## thortveitite-type In₂Si₂O₇
DFT-PBEsol results
formation energy: -2.35 eV per atom

## Ag3 Al1 S4 (#7)
DFT-PBEsol results
formation energy: -0.30 eV per atom

## Al1 Fe2 O6 Sc1 (#123)
DFT-PBEsol results
formation energy: -1.52 eV per atom

## HgBiAsSe (R3m)
DFT-PBEsol results
formation energy: 0.03 eV per atom

## Fe5 Ni4 Si3 (#12)
DFT-HSE06 results
remark: doubtful: it includes the strain energy of another functional's geometry
formation energy: -0.19 eV per atom

## Ge3 S3 Se1 Sn3 Te2 (#1), 50% unlike-species pairs, P1 ordering
DFT-r2SCAN results
remark: doubtful: it includes the strain energy of another functional's geometry
formation energy: -0.20 eV per atom

## Mo5 Ta1 Ti1 W1 (#107)
DFT-r2SCAN results
formation energy: -0.13 eV per atom

## Ag1 Al1 Se2 (#72)
DFT-r2SCAN results
formation energy: -0.68 eV per atom

## Au1 Mg1 Pt1 Ta1 (#119)
DFT-r2SCAN results
formation energy: -0.52 eV per atom

## Co8Pt (I4/mmm)
MACE-MPA-0 (machine-learned potential) results
formation energy: -0.01 eV per atom

## Fe1 Ir2 Zn1 (#225)
DFT-HSE06 results
remark: doubtful: it includes the strain energy of another functional's geometry
formation energy: -0.38 eV per atom

## Cd1 Se1 Te1 Zn1 (#129)
DFT-r2SCAN results
formation energy: -0.42 eV per atom

## Li8 Pt1 (#139)
DFT (LDA) results
remark: doubtful: it includes the strain energy of another functional's geometry
formation energy: -0.18 eV per atom

## FeCoCd (P63/mmc)
DFT-r2SCAN results
formation energy: 0.43 eV per atom

## B2 Ti1 V1 (#14)
DFT-r2SCAN results
formation energy: -0.88 eV per atom

## Au1 Sb3 Sn2 (#8)
DFT-HSE06 results
remark: doubtful: it includes the strain energy of another functional's geometry
formation energy: 0.01 eV per atom

## C2 N4 Ti3 Zr3 (#25)
SCAN results
remark: doubtful: it includes the strain energy of another functional's geometry
formation energy: -1.64 eV per atom

## Co3NP (Cmcm)
DFT-HSE06 results
formation energy: 0.10 eV per atom

## Ba2 Bi1 Mg2 O1 P1 (#8)
SevenNet-0 (machine-learned potential) results
formation energy: -1.36 eV per atom

## BaSr4SnS6 (C2/m)
PBEsol+D3 results
remark: doubtful: it includes the strain energy of another functional's geometry
formation energy: -2.10 eV per atom

## Hf1 O7 Sn1 Sr3 (#107)
DFT-PBEsol results
formation energy: -2.90 eV per atom

## Ca2MnN3 (P-1)
DFT-r2SCAN results
remark: doubtful: it includes the strain energy of another functional's geometry
formation energy: -1.00 eV per atom

## LaGaBi2 (P6/mmm)
MACE-MPA-0 (machine-learned potential) results
formation energy: -0.56 eV per atom

## CoPt7 (Fm-3m)
DFT (LDA) results
formation energy: -0.01 eV per atom